Q: What does PBE give for a 2D slab of silicon diselenide?
A: The electron affinity (EA) is 5.19 eV.

Q: What does PBE give for a 2D slab of Bi2InSbTe6 (+1% equibiaxial in-plane strain) (remark: doubtful)?
A: The electron affinity (EA) is 4.89 eV.

Task: estimate the PBE result for a 2D slab of molybdenum diselenide (constrained to the MoS2 lattice).
Answer: electron affinity (EA) 3.76 eV

Q: What does LDA give for a sheet of SnPt2S6?
A: The electron affinity (EA) is 4.93 eV.

Q: What does optB88-vdW give for a 2D slab of platinum ditelluride?
A: The electron affinity (EA) is 4.13 eV.

Task: estimate the PBE result for a sheet of ZnCl2 (+2% biaxial strain in its plane).
Answer: electron affinity (EA) 3.64 eV

Task: estimate the PBEsol result for a 2D slab of WMoTe4.
Answer: electron affinity (EA) 3.67 eV

Task: estimate the PBE result for a 2D slab of Hf3S5Te (+1.5% equibiaxial in-plane strain).
Answer: electron affinity (EA) 4.89 eV

Q: What does rSCAN give for a sheet of FeGa2S4 (+2.25% biaxial strain in its plane)?
A: The electron affinity (EA) is 4.12 eV.

Q: What does r²SCAN give for a 2D slab of In2TeSe (remark: doubtful)?
A: The electron affinity (EA) is 4.08 eV.

Q: What does PBE give for a 2D slab of gold monobromide?
A: The electron affinity (EA) is 5.52 eV.

Task: estimate the SCAN result for a 2D slab of boron arsenide.
Answer: electron affinity (EA) 4.09 eV

Task: estimate the PBE result for a 2D slab of platinum(IV) sulfide.
Answer: electron affinity (EA) 4.62 eV

Task: estimate the r²SCAN result for a 2D slab of CdMnCl4 (uniaxially strained in-plane by +2%, normal to a shortest lattice vector).
Answer: electron affinity (EA) 3.77 eV

Q: What does PBEsol give for a sheet of HfNI?
A: The electron affinity (EA) is 4.07 eV.

Q: What does PBEsol give for a 2D slab of WSeTe (-1.2% equibiaxial in-plane strain)?
A: The electron affinity (EA) is 3.53 eV.

Task: estimate the HSE06 result for a 2D slab of germanium monosulfide (constrained to the GeSe lattice).
Answer: electron affinity (EA) 3.30 eV

Q: What does PBEsol give for a 2D slab of tin(II) selenide (remark: doubtful)?
A: The electron affinity (EA) is 3.51 eV.

Q: What does HSE06@PBE give for a 2D slab of boron antimonide?
A: The electron affinity (EA) is 4.05 eV.

Q: What does LDA give for a 2D slab of Ga6Te3SeS2 (remark: doubtful)?
A: The electron affinity (EA) is 4.22 eV.

Q: What does optB88-vdW give for a 2D slab of GeSSe (remark: doubtful)?
A: The electron affinity (EA) is 5.87 eV.

Task: estimate the r²SCAN+rVV10 result for a 2D slab of V2S3Se (+2% equibiaxial in-plane strain) (remark: doubtful).
Answer: electron affinity (EA) 5.64 eV

Task: estimate the PBEsol result for a 2D slab of gallium(II) sulfide (constrained to the GaSe lattice).
Answer: electron affinity (EA) 4.54 eV

Task: estimate the PBE result for a 2D slab of manganese difluoride.
Answer: electron affinity (EA) 3.46 eV

Task: estimate the PBE0@PBE result for a 2D slab of BiSbTe3 (+2.4% equibiaxial in-plane strain) (remark: doubtful).
Answer: electron affinity (EA) 4.23 eV

Task: estimate the HSE06@PBE result for a sheet of Hf3Se5Te (+1.6% uniaxial strain along a shortest lattice vector).
Answer: electron affinity (EA) 4.51 eV

Task: estimate the WC result for a sheet of NiO2 (+3% biaxial strain in its plane).
Answer: electron affinity (EA) 6.93 eV

Task: estimate the PBEsol result for a 2D slab of zirconium diselenide (constrained to the PtSe2 lattice).
Answer: electron affinity (EA) 5.23 eV

Task: estimate the LDA result for a 2D slab of GeSnS2Se2 (uniaxially strained by +2.4% along a shortest lattice vector, transverse dimensions unchanged).
Answer: electron affinity (EA) 5.94 eV

Task: estimate the PBEsol result for a 2D slab of W2Te3S (remark: doubtful).
Answer: electron affinity (EA) 3.89 eV

Q: What does PBE+D3 give for a sheet of In3GaTe2Se2 (remark: doubtful)?
A: The electron affinity (EA) is 4.27 eV.

Q: What does r²SCAN+D3(BJ) give for a sheet of SnSSe (+6% biaxial strain in its plane) (remark: doubtful)?
A: The electron affinity (EA) is 5.31 eV.